wurtzite AlN (P63mc), Be on Al's site next to Mg on Al's site, charge -1, spin 1/2, about Cs symmetry, nucleus: N with 3 Al at 1.84 to 1.87 Å and 1 Mg at 2.01 Å, 3.38 Å from the atom with the most spin, mean of 2 alike; PBEsol on HSE06 geometries; isotropic ¹⁴N hfcc: 0.96 MHz; ¹⁴N anisotropic hyperfine constant b (A∥ = a + 2b): 1.83 MHz; net spin within the atom's Voronoi cell: 0.036 electrons